| formula | system | functional | remark | result |
|---|---|---|---|---|
| reaction NiH(tmeda)Cl* → Ni(tmeda)Cl* + H* on Ni(111) | tmeda: tetramethylethylenediamine | r2SCAN+rVV10//rev-vdW-DF2 | this method puts whole depositions too far uphill | reaction energy at infinite separation of the adsorbed species -0.01 eV |
| hydroxyl-terminated α-Al₂O₃(0001) (15.3 μ-OH/nm²) | band of the Hf-O stretch of O bonded to two Al and Hf (mixed with the Al-O stretch of O bonded to two Al and Hf; one mode per cell) at the reacting site after the step O-H* + HfCl4 → O-HfCl3* + HCl, 1.4 nm² cell | PBEsol | such values missed their lab check in r2SCAN+rVV10; the product may have lower forms | harmonic frequency 740 1/cm |
| clean β-Si₃N₄(0001) surface | Si atom (bonded to 3 H and N) of intact adsorbed SiH3(NiPr2), coverage 0.67 per nm² | r2SCAN on r2SCAN+rVV10 geometries | the surface is metastable, as it has a lower form; at best metastable, as a reacted form is lower | ground-state Bader charge of Si 2.73 e; Bader charge on Si in the core-hole state, including the charge of the hole 2.04 e; number of electrons gained by the adsorbate on core-hole formation from Bader analysis, which overestimates the charge transfer 0.25 |
| clean Ag(111) single-crystal surface | ordered monolayer of the sulfonic acid C18H38O3S (R-SO3H → RSO3* + ½ H2, R = octadecyl), 3.47 molecules per nm², 1 per cell | rev-vdW-DF2 | this kind of calculation missed its lab check | monolayer height, measured from the uncoated surface's highest atom to the molecules' highest atom with H omitted 17.6 Å |